DFT results

Cleavage fracture on a (10-10) plane decorated with S_N substitutional defects in hexagonal aluminum nitride (AlN) (P63mc) (wurtzite-type, 1 S per 4 planar primitive cells (1.62 at./nm²), electrically neutral cell, fracture through the 1.79 Å gap between atomic planes, Al and N in the outermost layer of each face) was studied in r2SCAN, where its largest local moment μ_max for a cleavage gap opened by 0.25 Å without relaxation equals 0.08 μB, its largest local moment μ_max for a cleavage gap opened by 0.45 Å without relaxation equals 0.08 μB, its largest local moment μ_max for a cleavage gap opened by 0.65 Å without relaxation equals 0.07 μB, its largest local moment μ_max for a cleavage gap opened by 0.9 Å without relaxation equals 0.06 μB, its largest local moment μ_max for a cleavage gap opened by 1.4 Å without relaxation equals 0.06 μB and its largest local moment μ_max for a cleavage gap opened by 2.2 Å without relaxation equals 0.05 μB.